Simulation summary

* TaF5(ads) on TiN(111) with NH termination, one NH on every next nitrogen lattice site, 1.08 intact molecules per nm²: vdW-DF2 (remark: an idealized termination) shortest bond from adsorbate Ta to surface N 2.26 Å